Simulation summary

Formula, Symmetry, System, Method, Remark, Result
SnHf3O8, Cmmm, -, DFT-HSE06, doubtful: it includes the strain energy of another functional's geometry, heat of formation -3.00 eV per atom
C10H8Cl2F2N2Pt, P-1, at 1 GPa, r2SCAN+D3(BJ), -, CBM effective mass 2.04 m0
ScMn2Al4, I4/mmm, -, DFT-r2SCAN, -, density of states N(E) averaged over approximately EF ± 0.2 eV 0.472 states/eV per atom; spin polarization near EF -29.31 %; shear modulus (VRH average) 74.53 GPa; polycrystalline Young's modulus (Hill) 175.5 GPa; stiffness matrix element C11 178.4 GPa; stiffness matrix element C12 70.20 GPa
In2AsSb, Cm, -, DFT-r2SCAN, -, total energy with respect to the Pmc21-ordered phase 12.73 meV per atom
V5RuGe2, P-4m2, -0.8% uniaxial strain along [100], DFT-HSE06, -, atomic volume 12.9 A^3/atom
Al2SeS, P21/m, -, r2SCAN+D3(BJ), doubtful, bulk elastic modulus 32 GPa
AgCaTeI, R-3m, -, B3PW91, -, calculated VBM–CBM gap 3.15 eV
CdAg2GeS2Se2, Fmm2, -, DFT-r2SCAN, -, heat of formation -0.40 eV per atom